bare, unpassivated (101) surface of the anatase polymorph of TiO2, surface O atom (bonded to 2 Ti, and to Hf of the adsorbate; 0.1 Å above the adsorbate-free surface's top heavy atom; one of 2 alike) beside intact adsorbed HfI4, θ = 0.86 nm⁻²
functional: HSE06 ΔSCF on r2SCAN+rVV10 geometries
remark: its lab check passed, but had no case like this
O 1s core-level binding energy (CLBE, from the surface's pre-adsorption vacuum level, aligned to one measured peak): 535.76 eV
O 1s relative binding energy (substrate line set to zero): 0.11 eV

fluorinated m-HfO2(001) with 7.6 bridging F/nm², O atom (in C6H15O3Si; bonded to C and Si; one of 2 alike) of reacted Si(OEt)4 (split into C6H15O3Si (on Hf and O) and C2H5O (on Hf)), θ = 0.95 nm⁻²
functional: r2SCAN ΔSCF on r2SCAN+rVV10 geometries
remark: its lab check passed, but had no case like this; one of several forms of this termination; the surface is metastable, as it has a lower form; other products may be lower
O 1s core-level binding energy (CLBE, from the surface's pre-adsorption vacuum level, aligned to one measured peak): 537.94 eV
O 1s relative binding energy (substrate line set to zero): 1.50 eV
initial-state term of ΔE_B(O 1s) relative to the substrate line: 0.03 eV
relaxation contribution to the O 1s chemical shift with respect to the substrate peak: 1.47 eV

clean m-ZrO2(-111), surface O atom (bonded to 3 Zr, and to W of the adsorbate; 0.3 Å below the adsorbate-free surface's top heavy atom) beside intact adsorbed WF6, θ = 0.75 nm⁻²
functional: PBEsol ΔSCF on r2SCAN+rVV10 geometries
remark: its lab check passed, but had no case like this; at best metastable, as a reacted form is lower
O 1s core-level binding energy (CLBE, from the surface's pre-adsorption vacuum level, aligned to one measured peak): 536.96 eV
O 1s relative binding energy (substrate line set to zero): 1.62 eV

hydroxylated (0001) surface of wurtzite ZnO with 5.6 bridging OH groups per nm², O atom (in C3H10NOSn; bonded to H and Sn, and to Zn of the surface) of the adsorbed product of the step O-SnMe(NMe2)2* + H2O → O-SnMe(NMe2)(OH)* + HNMe2 (earlier: SnMe(NMe2)3 binds at O-H and loses NMe2 as HNMe2), θ = 0.92 nm⁻²
functional: r2SCAN ΔSCF on r2SCAN+rVV10 geometries
remark: its lab check passed, but had no case like this; the slab has an unscreened polarization field; the slab's own field lowers the top's lines by roughly 0.2 eV against the substrate's; the product may have lower forms
O 1s core-level binding energy (CLBE, from the surface's pre-adsorption vacuum level, aligned to one measured peak): 534.66 eV
O 1s relative binding energy (substrate line set to zero): 1.38 eV
initial-state term of ΔE_B(O 1s) relative to the substrate line: 0.45 eV

OH-terminated α-cristobalite SiO2(101) bearing 4.9 single Si–OH groups per square nanometer, surface O atom (bonded to H and Si, and to V of the adsorbate; level with the adsorbate-free surface's top heavy atom) beside the adsorbed product of the step O-VO(OiPr)2* + H → O-VO(OiPr)(OCMe2)* + H2 (earlier: VO(OiPr)3 binds at O-H and loses OiPr as iPrOH), θ = 0.61 nm⁻²
functional: r2SCAN ΔSCF on r2SCAN+rVV10 geometries
remark: its lab check passed, but had no case like this; the product may have lower forms
O 1s core-level binding energy (CLBE, from the surface's pre-adsorption vacuum level, aligned to one measured peak): 539.08 eV
O 1s relative binding energy (substrate line set to zero): 1.11 eV
initial-state term of ΔE_B(O 1s) relative to the substrate line: 0.89 eV
relaxation contribution to the O 1s chemical shift with respect to the substrate peak: 0.22 eV

bare (010) face of beta-Ga2O3, surface O atom (bonded to 2 Ga, and to C of the adsorbate; 0.1 Å above the adsorbate-free surface's top heavy atom) beside intact adsorbed Mo(CO)6, θ = 0.73 nm⁻²
functional: r2SCAN ΔSCF on r2SCAN+rVV10 geometries
remark: its lab check passed, but had no case like this; the surface is metastable, as it has a lower form
O 1s core-level binding energy (CLBE, from the surface's pre-adsorption vacuum level, aligned to one measured peak): 538.34 eV
O 1s relative binding energy (substrate line set to zero): 1.99 eV
initial-state term of ΔE_B(O 1s) relative to the substrate line: 2.07 eV
relaxation contribution to the O 1s chemical shift with respect to the substrate peak: -0.08 eV

hydroxylated α-Al2O3(1-102), with 4.1 terminal OH and 4.1 bridging OH per nm², surface O atom (bonded to H and Al, and to Si of the adsorbate; donating an H bond to Cl; 0.2 Å above the adsorbate-free surface's top heavy atom) beside reacted SiCl4 (split into Cl3Si (on O) and Cl (on Al)), coverage 0.82 per nm²
functional: r2SCAN ΔSCF on r2SCAN+rVV10 geometries
remark: its lab check passed, but had no case like this; other products may be lower
O 1s core-level binding energy (CLBE, from the surface's pre-adsorption vacuum level, aligned to one measured peak): 538.60 eV
O 1s relative binding energy (substrate line set to zero): 2.78 eV
initial-state term of ΔE_B(O 1s) relative to the substrate line: 2.51 eV
relaxation contribution to the O 1s chemical shift with respect to the substrate peak: 0.27 eV

bare AlN (10-10) substrate, O atom (in C12H10Co2O6; bonded to C, and to Al of the surface; O-C 1.28 Å, O-surface Al 1.88 Å; one of 3 alike) of reacted dicobalt hexacarbonyl tert-butylacetylene (rearranged), θ = 0.59 nm⁻²
functional: PBEsol ΔSCF on r2SCAN+rVV10 geometries
remark: its lab check passed, but had no case like this; other products may be lower
O 1s core-level binding energy (CLBE, from the surface's pre-adsorption vacuum level, aligned to one measured peak): 537.05 eV